α-GaN, complex formed by a substitutional Fe impurity at the Ga site and a vacant Ga site, charge -2, spin 3, about C1 symmetry, nucleus: Ga with 4 N at 1.92 to 1.96 Å, 5.54 Å from the atom with the most spin / r2SCAN on HSE06 geometries / nuclear quadrupole coupling constant (NQCC) of gallium-69 13.7 MHz / spin-up minus spin-down electron count in the atom's Voronoi cell -0.007 electrons
β-Ga₂O₃ (No. 12), substitutional Cr impurity at the Ga site, charge +2, spin 1/2, on the Ga site with 4 O at a mean 1.84 Å, about Cs symmetry, nucleus: Ga with 4 O at 1.82 to 1.92 Å, 3.06 Å from the atom with the most spin, mean of 2 alike / DD-PBE0 on HSE06 geometries / nuclear quadrupole coupling constant (NQCC) of gallium-69 36.5 MHz / spin-up minus spin-down electron count in the atom's Voronoi cell 0.005 electrons